Simulation summary

compound & space group & functional & remark & heat of formation [eV per atom] \\
\hline
IrKS2 & #164 & SevenNet-l3i5 (machine-learned potential) & - & -0.65 \\
HfSc2N & #71 & GGA-PBEsol & - & -0.99 \\
AlSc2Y3N6 & #123 & r2SCAN+SOC & - & -1.73 \\
CuZrTi4 & #123 & HSE & doubtful: it includes the strain energy of another functional's geometry & 0.01 \\
HfAg2Rb2S4 & #21 & TPSS & doubtful: it includes the strain energy of another functional's geometry & -1.03 \\
Mo3STe5 & P3m1 & DFT-LDA & - & -0.19 \\
2H-AlAuO2 & #194 & RPA@r2SCAN & - & -2.12 \\
ZrTaSi2 & Pmc21 & HSE & - & -0.74 \\